DFT results

At the r2SCAN+rVV10 level, a free-standing (110) film of 10 cation layers cut from rock salt (Fm-3m) MgO (2×2 cell, with 3 H2O taken up on each face per 50 Å² cell) (remark: not checked against measurements) shows an energy relative to the bulk rock salt (Fm-3m) phase and free H2O at 0 K of 46.6 meV per cation.

At the LAK on r2SCAN geometries level, an In atom (with a share of the trapped electrons; neighbours O at 2.09, 2.22, 2.27, 2.39 and 2.43 Å; nearest metal In at 2.84 Å; 3.17 Å from the defect) at interstitial H (charge -1; as a hydroxyl; nearest metals Ga at 2.3 Å, Ga at 2.3 Å, Zn at 2.4 Å, Zn at 2.5 Å and In at 3.2 Å) in amorphous InGaZnO4 (cooled at 270 K/ps) (remark: such values missed their lab check, which had only other elements; a learned potential made the glass; metals trap two of the electrons, and in HSE06 such forms are almost never as stable as charge +1; includes a lasting rearrangement of the glass) shows a QCC C_Q for In-115 of -344 MHz and an asymmetry parameter η of the electric field gradient tensor of 0.42.

According to a collision-limit estimate on PBE0-D3(BJ) with Lindemann falloff, the gas-phase reaction CH3C(O)NCH2 → CH3CO + CH2N (remark: not checked against measurements) has a log10 of the upper limit to the rate constant in s⁻¹ at 300 °C in 100 Pa of N₂ of -9.0.

At the scalar-relativistic Hartree-Fock level, an isolated pair of neutral B and Au atoms (lowest electronic state found, relative to the separate atoms) (remark: not checked against measurements) shows a potential energy of interaction with the atoms 0.5 Å apart of 633.7 eV, a potential energy of interaction with the atoms 0.6 Å apart of 362.8 eV, a potential energy of interaction with the atoms 0.7 Å apart of 214.1 eV, a potential energy of interaction with the atoms 0.8 Å apart of 125.0 eV, a potential energy of interaction with the atoms 0.9 Å apart of 73.76 eV and a potential energy of interaction with the atoms 1 Å apart of 43.99 eV.

According to ωB97X-D3(BJ), the reactant-complex minimum on the gas-phase potential energy surface for MoF₆ + Si(NH₂)₄ → Mo(NH₂)F₅ + SiF(NH₂)₃ (singlet; second reactant: a molecular model of an amino group; surface modeled: silicon nitride) has a Mo–F separation for the bond that undergoes scission in the reaction of 1.87 Å, a MBO of the Mo–F bond that breaks in the reaction of 0.89, a Si–N separation for the bond that undergoes scission in the reaction of 1.82 Å, a MBO of the Si–N bond that breaks in the reaction of 0.85, a d(Mo–N) for the bond formed by the reaction of 2.24 Å and a Mayer bond order for the molybdenum–nitrogen bond established in the course of the reaction of 0.65.

At the ωB97M-V/SMD//B3LYP-D4 level, the second intermediate in the aqueous cleavage of the Si-N bond of Si(NH2)2F-NHSiH3 (a cluster model of silicon nitride) by H2SO4 (3 further explicit waters, etchant at 1 mol/L, its parts already together, associative path; at this point: adduct) shows a WBI(Si–N_leaving) of 0.88, an intrinsic atomic orbital (IAO) charge on the Si center of 1.86 e, an IAO-derived partial atomic charge on the N being displaced of -1.17 e and a bond order (Wiberg) of the new Si–O linkage of 0.48.

At the ωB97M-V//r2SCAN+rVV10 level, the reaction aniline → NHPh* + H* (by N-H scission) on a-Al₂O₃ (7.2 OH/nm²) (1.11 nm² cell) (remark: r2SCAN+rVV10 missed its lab check on barriers; one patch of a glass that a learned potential made; other bonds change too; the slab has a lower form) shows a surface reaction barrier starting from the adsorbed state of 1.47 eV and a ΔE‡ relative to the separated reactants of -0.07 eV.

According to scalar-relativistic CCSD(T), a pair of neutral Ne and S atoms in vacuum (lowest electronic state found, relative to the separate atoms) (remark: not checked against measurements) has a potential energy of interaction with the atoms 2.4 Å apart of 0.296 eV, a potential energy of interaction with the atoms 2.6 Å apart of 0.130 eV and a potential energy of interaction with the atoms 2.8 Å apart of 0.051 eV.

At the r2SCAN+rVV10 level, the reaction Si-C + H2O → Si-OH + H-C of one molecule with one Si-C bond in a-SiC:H with 42 at.% H (modeled as Si₄₀C₄₄H₆₀) (at one 1.88 Å bond picked as typical, with the attacked Si bonded to 4 C, and the leaving C to 2 H and 2 Si at angles of 107°, 108° and 111° to the bond) (remark: this method missed its lab check on reaction energies; the glass is a bond-switching model) shows a reaction energy relative to the gas-phase molecule and the pristine glass (negative = exothermic) of 0.46 eV.

At the B2GP-PLYP-D3(BJ)//ωB97X-D3(BJ) level, gaseous CuI (name: copper monoiodide) (remark: includes a large, rough spin-orbit shift) shows a vertical IP of 8.80 eV.

At the LAK level, Os2Al3 in I4/mmm (remark: not checked against measurements) shows a Fermi surface area (both spin channels included) of 19.0 Å⁻², a ⟨v_F⟩ of 6.17 ×10⁵ m/s and a DOS at E_F of 0.299 states/(eV atom).

At the r²SCAN level, an O atom (bonded to 1 In and 3 Ga; 2.54 Å from the defect) at an O vacancy holding one H (charge -1; as H on metal; the missing O was bonded to 3 In and 1 Ga; nearest metals Ga at 1.7 Å, In at 1.8 Å, In at 2.5 Å, Ga at 3.6 Å and Ga at 3.7 Å) in amorphous In-Ga-O with In:Ga = 1:1 (remark: such values missed their lab check; a learned potential made the glass; metals trap two of the electrons, and in HSE06 such forms are almost never as stable as charge +1) shows a ¹⁷O C_Q of -3.44 MHz and an asymmetry parameter η of the electric field gradient tensor of 0.37.